Simulation summary

clean Si(100)-p(2×2) buckled-dimer surface after addition of 16.9 F atoms per nm², recoil ejection of SiF3 from the surface, SiF3 recoiling as a unit along the outward normal, bound to the surface by 1 Si–Si bond, its Si initially 0.67 Å below the uppermost atom, 1.18 nm² supercell at 0 K
functional: HSE06 on r2SCAN geometries
remark: the same calculation in r2SCAN missed its lab check on differences between elements' cohesive energies
rigid separation energy of neutral SiF3 from the surface (no atoms relaxed): 2.70 eV